At the RPBE level, cubic InP [F-43m, No. 216] (under a constant hydrostatic pressure of 8 GPa, in shear on (111) along [11-2], other stresses relaxed, stress and strain counted from the hydrostatic state) shows a true shear stress (at 1.4% shear strain) of 0.31 GPa, a true shear stress (at 3.5% shear strain) of 0.74 GPa, a true shear stress (at 7% shear strain) of 1.36 GPa, a true shear stress (at 10.5% shear strain) of 1.87 GPa, a true shear stress (at 14% shear strain) of 2.26 GPa and a true shear stress (at 17.5% shear strain) of 2.56 GPa.
According to DFT-r2SCAN, hexagonal ZnO [P6₃mc, No. 186] (wurtzite structure, in shear on (11-20) along [0001], other stresses relaxed) has a true shear stress (at 21% shear strain) of 7.95 GPa and a true shear stress (at 24.5% shear strain) of 9.08 GPa.
At the RPBE level, monoclinic Ga₂O₃ [C2/m, No. 12] (β-gallia-type structure, axes b < c < a, β = 104°, in shear on (100) along [010], other stresses relaxed) shows a true shear stress (at 1.4% shear strain) of 1.26 GPa, a true shear stress (at 3.5% shear strain) of 3.13 GPa, a true shear stress (at 5.2% shear strain) of 4.65 GPa, a true shear stress (at 6.1% shear strain) of 5.38 GPa, a true shear stress (at 7% shear strain) of 6.11 GPa and a true shear stress (at 8.8% shear strain) of 7.48 GPa.
According to RPBE, hexagonal WC [P-6m2, No. 187] (WC-type structure, in shear on (10-10) along [-12-10], other stresses relaxed) has a true shear stress (at 1.4% shear strain) of 3.19 GPa, a true shear stress (at 3.5% shear strain) of 8.01 GPa, a true shear stress (at 7% shear strain) of 15.6 GPa, a true shear stress (at 10.5% shear strain) of 23.0 GPa, a true shear stress (at 14% shear strain) of 29.4 GPa and a true shear stress (at 17.5% shear strain) of 34.3 GPa.
At the DFT-PBEsol level, cubic AuAl₂ [Fm-3m, No. 225] (fluorite-type structure, in shear on (001) along [100], other stresses relaxed) shows a true shear stress (at 1.4% shear strain) of 0.69 GPa, a true shear stress (at 3.5% shear strain) of 1.68 GPa, a true shear stress (at 7% shear strain) of 3.11 GPa, a true shear stress (at 8.8% shear strain) of 3.45 GPa and a true shear stress (at 9.6% shear strain) of 3.47 GPa.
At the DFT-PBEsol level, cubic Ge [Fd-3m, No. 227] (in shear on (111) along [11-2], other stresses relaxed) shows a true shear stress (at 1.4% shear strain) of 0.57 GPa, a true shear stress (at 3.5% shear strain) of 1.36 GPa, a true shear stress (at 7% shear strain) of 2.54 GPa, a true shear stress (at 10.5% shear strain) of 3.47 GPa, a true shear stress (at 14% shear strain) of 4.09 GPa and a true shear stress (at 17.5% shear strain) of 4.48 GPa.
At the RPBE level, cubic NbN [Fm-3m, No. 225] (in shear on (001) along [110], other stresses relaxed) (remark: in r2SCAN the structure is unstable, or nearly so, even before it's strained) shows a true shear stress (at 1.4% shear strain) of 0.90 GPa, a true shear stress (at 3.5% shear strain) of 2.41 GPa, a true shear stress (at 7% shear strain) of 5.39 GPa, a true shear stress (at 10.5% shear strain) of 7.83 GPa, a true shear stress (at 14% shear strain) of 9.65 GPa and a true shear stress (at 15.8% shear strain) of 9.95 GPa.
At the RPBE level, hexagonal TaN [P-6m2, No. 187] (WC-type structure, in shear on (11-22) along [-1-123], other stresses relaxed) shows a true shear stress (at 21% shear strain) of 58.2 GPa, a true shear stress (at 24.5% shear strain) of 63.9 GPa, a true shear stress (at 28% shear strain) of 65.2 GPa, a true shear stress (at 29.8% shear strain) of 63.6 GPa and a true shear stress (at 31.5% shear strain) of 57.8 GPa.
According to DFT-r2SCAN, an ordered alloy with germanium at a site fraction x = 1/2 on the silicon sublattice of Si [Fd-3m, No. 227] (neutral SiGe cell of symmetry F-43m, in shear on (111) along [11-2], other stresses relaxed) has a true shear stress (at 21% shear strain) of 7.35 GPa, a true shear stress (at 24.5% shear strain) of 7.60 GPa, a true shear stress (at 28% shear strain) of 7.80 GPa, a true shear stress (at 31.5% shear strain) of 8.03 GPa, a true shear stress (at 35% shear strain) of 7.93 GPa and a true shear stress (at 38.5% shear strain) of 7.60 GPa.
According to RPBE, cubic W [Im-3m, No. 229] (in shear on (123) along [11-1], other stresses relaxed) has a true shear stress (at 21% shear strain) of 19.1 GPa, a true shear stress (at 24.5% shear strain) of 18.8 GPa and a true shear stress (at 28% shear strain) of 14.7 GPa.
According to DFT-r2SCAN, C [Fd-3m] (under a constant hydrostatic pressure of 8 GPa, in shear on (111) along [11-2], other stresses relaxed, stress and strain counted from the hydrostatic state) has a true shear stress (at 21% shear strain) of 85.7 GPa, a true shear stress (at 24.5% shear strain) of 92.8 GPa, a true shear stress (at 28% shear strain) of 97.7 GPa, a true shear stress (at 31.5% shear strain) of 100.9 GPa, a true shear stress (at 32.6% shear strain) of 101.1 GPa and a true shear stress (at 33.2% shear strain) of 101.2 GPa.
At the DFT-PBEsol level, AlN [P63mc] (wurtzite structure, in shear on (11-20) along [0001], other stresses relaxed) (remark: past the first instability in r2SCAN) shows a true shear stress (at 28% shear strain) of 24.2 GPa, a true shear stress (at 29.8% shear strain) of 23.8 GPa and a true shear stress (at 31.5% shear strain) of 21.7 GPa.